Simulation summary

| Crystal | System | Functional | Remark | Result |
|---|---|---|---|---|
| Ti5Si3(0001) slab with one Nb atom substituted at the Si site 2.6 Å below its Si/Ti-terminated surface | - | RPBE on rescaled rev-vdW-DF2 geometries | the same calculation in rev-vdW-DF2 missed its lab check on pure metals | substitution energy (Nb taken from solid Nb, Si returned to solid Si) 2.97 eV; segregation energy (from the like site 5.1 Å deep, negative if this site is favored) -0.31 eV |
| one niobium atom incorporated substitutionally on the titanium sublattice 4.2 Å beneath the C49-TiSi2(021) surface terminated by silicon | axes a < c < b | rev-vdW-DF2 | this method missed its lab check on pure metals; the real surface would probably be partly covered by its own adatoms | substitution energy (Nb taken from solid Nb, Ti returned to solid Ti) 0.25 eV; segregation energy (from the like site 4.5 Å deep, negative if this site is favored) -0.06 eV |
| NiSi(010) slab with one Pd atom substituted at the Ni site 0.1 Å below its Ni/Si-terminated surface | unit cell with b < a < c | RPBE on rescaled rev-vdW-DF2 geometries | the same calculation in rev-vdW-DF2 missed its lab check on pure metals | substitution energy (Pd taken from solid Pd, Ni returned to ferromagnetic solid Ni) -0.38 eV; segregation energy (from the like site 5.0 Å deep, negative if this site is favored) -0.59 eV |
| Ti on W's site in amorphous W50Si20N30 | mean over sites | RPBE on r2SCAN geometries | not checked against measurements; a learned potential made the glass | substitution energy (against bulk Ti and bulk W) -1.85 eV |
| TiSi(210) slab with one In atom substituted at the Si site 0.7 Å below its Si/Ti-terminated surface | axes labelled so that b < c < a, relaxed In sits off its lattice site | rev-vdW-DF2 | this method missed its lab check on pure metals | substitution energy (In taken from gaseous InH3 minus 3/2 H2, Si returned to solid Si) -0.58 eV; segregation energy (from the like site 5.0 Å deep, negative if this site is favored) -0.74 eV |
| Ag substituting for one Mo atom at a depth of 1.7 Å in Si-terminated hexagonal MoSi2(10-11) | off-site relaxation of Ag | r2SCAN+rVV10 on rescaled rev-vdW-DF2 geometries | the same calculation in rev-vdW-DF2 missed its lab check on pure metals | substitution energy (Ag taken from solid Ag, Mo returned to solid Mo) 2.36 eV; segregation energy (from the like site 4.6 Å deep, negative if this site is favored) -1.36 eV |
| substitutional Sb on the Ta site in amorphous Ta4N5 | unweighted average over sites | RPBE on r2SCAN geometries | not checked against measurements; a learned potential made the glass | substitution energy (against bulk Sb and bulk Ta) 3.69 eV |
| Ir substituting for one Al atom in the top layer of Al/Rh-terminated RhAl(110) | - | r2SCAN+rVV10 on rescaled rev-vdW-DF2 geometries | the same calculation in rev-vdW-DF2 missed its lab check on pure metals | substitution energy (Ir taken from solid Ir, Al returned to solid Al) 3.17 eV; segregation energy (from the like site 4.3 Å deep, negative if this site is favored) -0.80 eV |
| ε-TaN(10-11), N-terminated, with one N at 4.8 Å depth replaced by Mg | - | r2SCAN+rVV10 on rescaled rev-vdW-DF2 geometries | the same calculation in rev-vdW-DF2 missed its lab check on pure metals; metastable, as a structure with a displaced host atom lies over 1 eV lower | substitution energy (Mg taken from solid Mg, N returned to gaseous NH3 minus 3/2 H2) 10.56 eV |
| Sb substituting for one Co atom in the top layer of Co/Si-terminated CoSi2(110) | off-site relaxation of Sb | BEEF-vdW on rescaled rev-vdW-DF2 geometries | the same calculation in rev-vdW-DF2 missed its lab check on pure metals | substitution energy (Sb taken from gaseous SbH3 minus 3/2 H2, Co returned to ferromagnetic solid Co) -0.91 eV; segregation energy (from the like site 3.8 Å deep, negative if this site is favored) -3.40 eV |
| Rh substituting for one Si atom in the outermost atomic layer of Si-terminated IrSi(011) | unit cell with b < a < c | RPBE on rescaled rev-vdW-DF2 geometries | the same calculation in rev-vdW-DF2 missed its lab check on pure metals | substitution energy (Rh taken from solid Rh, Si returned to solid Si) 2.06 eV |
| substitutional Li on the Cu site in amorphous Cu50Ta50 | unweighted average over sites | RPBE on r2SCAN geometries | not checked against measurements; a learned potential made the glass; only 2 sites gave a value | substitution energy (against bulk Li and bulk Cu) 0.55 eV |
| substitutional Ga on the Zr site in amorphous ZrB2 | unweighted average over sites | RPBE on r2SCAN geometries | not checked against measurements; a learned potential made the glass | substitution energy (against bulk Ga and bulk Zr) 2.57 eV |
| Pd in place of one Rh atom in the top plane of the stepped Rh(211) surface | - | RPBE on rescaled rev-vdW-DF2 geometries | the same calculation in rev-vdW-DF2 missed its lab check on pure metals | substitution energy (Pd taken from solid Pd, Rh returned to solid Rh) -0.41 eV; segregation energy (from the like site 4.5 Å deep, negative if this site is favored) -0.72 eV |
| carbon replacing one host atom in the outermost plane of the titanium (0001) surface | off-site relaxation of C | BEEF-vdW on rescaled rev-vdW-DF2 geometries | the same calculation in rev-vdW-DF2 missed its lab check on pure metals; magnetic, but relaxed without spin | substitution energy (C taken from gaseous CH4 minus 2 H2, Ti returned to solid Ti) 0.88 eV |
| Rh_Nb defect 4.1 Å beneath the Si-terminated (10-12) surface of NbSi2 | - | rev-vdW-DF2 | this method missed its lab check on pure metals | substitution energy (Rh taken from solid Rh, Nb returned to solid Nb) 0.89 eV |
| H substituting for one Sc atom in the outermost atomic layer of Sc-terminated ScSi(010) | axes c < a < b, H sits at the side of the vacancy, whose formation is included | BEEF-vdW on rescaled rev-vdW-DF2 geometries | the same calculation in rev-vdW-DF2 missed its lab check on pure metals | substitution energy (H taken from gaseous ½ H2, Sc returned to solid Sc) 2.09 eV; segregation energy (from the like site 4.8 Å deep, negative if this site is favored) -1.11 eV |
| substitutional B on the Ta site in amorphous Ni50Ta50 | unweighted average over sites | r²SCAN | not checked against measurements; a learned potential made the glass; only 2 sites gave a value | substitution energy (against bulk B and bulk Ta) 0.13 eV |
| substitutional Ag on one Al site 5.7 Å below the Al-terminated NiAl(100) surface | - | r2SCAN+rVV10 on rescaled rev-vdW-DF2 geometries | the same calculation in rev-vdW-DF2 missed its lab check on pure metals; the clean slab may be magnetic | substitution energy (Ag taken from solid Ag, Al returned to solid Al) 1.99 eV |
| iridium replacing one host atom in the outermost plane of the tungsten (100) surface | - | r2SCAN+rVV10 on rescaled rev-vdW-DF2 geometries | the same calculation in rev-vdW-DF2 missed its lab check on pure metals | substitution energy (Ir taken from solid Ir, W returned to solid W) -0.99 eV; segregation energy (from the like site 4.6 Å deep, negative if this site is favored) -1.53 eV |
| substitutional Ge on the Ir site in amorphous Ir45Ta55 | unweighted average over sites | RPBE on r2SCAN geometries | not checked against measurements; a learned potential made the glass; only 2 sites gave a value | substitution energy (against bulk Ge and bulk Ir) 0.81 eV |
| B on Cu's site in amorphous Cu50Ta50 | mean over sites | RPBE on r2SCAN geometries | not checked against measurements; a learned potential made the glass; only 2 sites gave a value | substitution energy (against bulk B and bulk Cu) 0.08 eV |
| Al-terminated θ-CuAl2(001) surface with one Al atom at 4.7 Å depth replaced by Sc | - | BEEF-vdW on rescaled rev-vdW-DF2 geometries | the same calculation in rev-vdW-DF2 missed its lab check on pure metals | substitution energy (Sc taken from solid Sc, Al returned to solid Al) -0.79 eV |
| K on Ru's site in amorphous Ru50Ti50 | mean over sites | r²SCAN | not checked against measurements; a learned potential made the glass | substitution energy (against bulk K and bulk Ru) 4.98 eV |